| Compound | Space group | System | Functional | Remark | Surface formation energy [J m-2] |
|---|---|---|---|---|---|
| (101)-oriented chalcopyrite magnesium silicon nitride surface | I$\bar{4}$2d | - | r²SCAN+rVV10 | - | 2.89 |
| Cu2GeSb2S6 | I-42m | (110) surface | r²SCAN+rVV10 | - | 0.39 |
| (110)-oriented Ca$_{2}$FeMnO$_{12}$Y$_{2}$Zr$_{2}$ surface | Cc | - | r²SCAN | may be polar | 1.31 |
| (11$\bar{2}$0)-oriented ordered GaSe$_{0.75}$S$_{0.25}$ surface | P3m1 | - | r²SCAN+rVV10 | - | 0.85 |
| (100)-oriented HLi$_{3}$MoO$_{5}$ surface | P$\bar{1}$ | - | r²SCAN | - | 0.48 |
| tungstic oxide (WO$_{3}$) | R3c | (10$\bar{1}$0) surface | r²SCAN+rVV10 | - | 0.88 |
| (111)-oriented post-aragonite barium carbonate surface | - | - | r²SCAN | - | 0.51 |
| (102)-oriented CoMnPaSi$_{2}$ surface | P4/nmm | - | r²SCAN | - | 1.90 |
| (01$\bar{1}$2)-oriented BiCuSe$_{2}$ surface | P3m1 | - | r²SCAN+rVV10 | - | 0.43 |
| (10$\bar{1}$1)-oriented AlCr$_{2}$Ru$_{3}$ surface | P$\bar{3}$m1 | - | GGA-PBEsol | - | 2.91 |
| (11$\bar{2}$1)-oriented Mg$_{3}$SSb$_{2}$ surface | P$\bar{6}$m2 | - | r²SCAN+rVV10 | - | 0.47 |
| (10$\bar{1}$0)-oriented BFeRe$_{2}$ surface | P6$_{3}$/mmc | - | r²SCAN | - | 3.02 |